Simulation summary

At the BEEF-vdW level, a neutral In vacancy (next to 4 P) in In4P3As in P-4m2 (32-atom cell) (remark: doubtful) shows a net spin moment of the cell of 0.167 μB and a largest spin moment on one atom of 0.015 μB.
At the DFT-PBEsol level, substitutional Sr on the Cs site (10-fold site) in MnCs3F7 in P4/mbm (1 in 12) (remark: doubtful: the moment doesn't fit the electron count, so bands are partly filled on this k-mesh) shows a net spin moment of the cell of 12.86 μB and a largest spin moment on one atom of 2.874 μB.
At the r²SCAN+rVV10 level, a neutral Ga vacancy (site 3 of 6) in AlGa6N7 in Cm (28-atom cell) shows a net spin moment of the cell of 3 μB and a largest spin moment on one atom of 0.588 μB.
At the DFT-PBEsol level, a neutral B interstitial in Sr2H3B5O11 in C2 (42-atom cell) shows a net spin moment of the cell of 1 μB and a largest spin moment on one atom of 0.167 μB.
According to DFT (r2SCAN), substitutional vanadium on the Sr site in rock-salt SrO in Fm-3m (1 in 16) has a net spin moment of the cell of 3 μB and a largest spin moment on one atom of 2.486 μB.
At the DFT-PBEsol level, substitutional S on the Br site (5-fold site) in NiK2Br5 in I4mm (1 in 20) shows a net spin moment of the cell of 3 μB and a largest spin moment on one atom of 0.625 μB.
According to BEEF-vdW, V substituting for Si in Cu2HgSiS4 in Pmn21 (1 in 4) has a net spin moment of the cell of 0.999 μB and a largest spin moment on one atom of 0.991 μB.
At the DFT (r2SCAN) level, neutral H in an interstitial position in PtMnBaO6 in P312 (27-atom cell) shows a net spin moment of the cell of 4 μB and a largest spin moment on one atom of 2.433 μB.